First-principles data

orthorhombic Sm(CO₃)(OH) [P2₁2₁2₁] was studied in r2SCAN+rVV10, where its formation energy equals -2.39 eV per atom.
Gd₆WO₁₂ [R3̄] was studied in r2SCAN, with HSE06's ε∞, where its static dielectric constant ε0 equals 23.7.
Within harmonic phonons in HSE06 (as a correction to r2SCAN's), delafossite CuGaO2 [R-3m] is found to have an average phonon frequency (HSE06) of 349.4 cm⁻¹, a ZPE (HSE06) of 65.0 meV per atom, a lowest phonon frequency at cell-doubling wavevectors (HSE06, negative if imaginary) of 51 cm⁻¹ and an upper limit of the HSE06 phonon spectrum of 771 cm⁻¹.
BaMg6Zn2 [P2/m] was studied in r2SCAN, where its Ep,mid/Ep,max of the three principal plasma energies equals 0.76, its solar-weighted absorptance of a planar surface equals 25 %, its −ε′/ε″ (1064 nm) equals 0.86, its spectral reflectance at 1064 nm equals 78 % and its reflectance contrast between polarisations at 1064 nm equals 9 points.
Within HSE06, AgZn₂InS₄ [I4̄] is found to have a theoretical electronic band gap of 2.14 eV. In the lab, Ag0.5In0.5ZnS2 (alloy) shows an optical gap of 1.95 eV (solid solution of ZnS and AgInS2).
L12 YAl3 [Pm-3m] was studied in r2SCAN, where its theoretical density equals 3.70 g/cm3, its signed distance to the hull of all other phases (positive above) equals 31 meV per atom, its cohesive energy Ec equals 4.17 eV per atom and its D(EF) equals 0.27 per eV per atom. When YAl3 (phase not stated) is measured, the density is 3.613 g/cm³ (X-ray density).
Ba₂RhCu [P6₃/mmc] was studied in isotropic Eliashberg theory in r2SCAN, where its superconducting transition temperature from isotropic Eliashberg theory equals 0.0 K.
Within HSE06, CuHgInTe₃ [Cm] is found to have a theoretical electronic band gap of 0.53 eV.
Ca2Ge3O8 [C2/m] was studied in r2SCAN, where its static dielectric constant ε0 equals 10.3.
Within r2SCAN, with independent particles, YZnSi [P6₃/mmc] is found to have a film extinction coefficient at 248 nm of 2.49 and a refractive index n of the film at 248 nm of 2.06.
Within r2SCAN, ScAu₂Al [Fm3̄m] is found to have a V/N of 17.6 A^3/atom.
Cs₂PaF₆ [Cmcm] was studied in r2SCAN+rVV10, where its theoretical electronic band gap equals 1.20 eV.
The (211) facet of Y₂AlGe₃ [Pnma] was studied in r2SCAN, where its electron work function equals 3.79 eV.
Within r2SCAN, LaScNi₂Si₂ [P3̄m1] is found to have a theoretical density of 5.63 g/cm3, a signed distance to the hull of all other phases (positive above) of -4 meV per atom and a D(EF) of 0.41 per eV per atom.
Within r2SCAN, the (0001) surface of CdO [P63/mmc] is found to have a surface energy of 0.64 J/m2. As measured, CdO (Fm-3m) has a mean surface energy of 0.5 J/m² (rough surface enthalpy from heat of dissolution of powder, heat of solution calorimetry).
Cd₄TeSeS₂ [I4̄2m] was studied in HSE06, where its magnetization M equals 0.00 μ_B/atom.